First-principles data

CrB-type AlZr; r2SCAN; volume: 19.6 Å³ per atom
monoclinic GeO$_8$Sn$_3$ [C2/m, monoclinic], +1.5% equibiaxial strain in (001); rigid-ion Morse (force field); volume: 11.4 Å³ per atom
hexagonal AlP$_3$Sc$_2$ [P-6m2, hexagonal]; PBEsol; volume: 17.8 Å³ per atom
rhombohedral Co$_4$MgO$_5$ [R3m, rhombohedral]; MACE-MPA-0 (machine-learned potential); volume: 12.3 Å³ per atom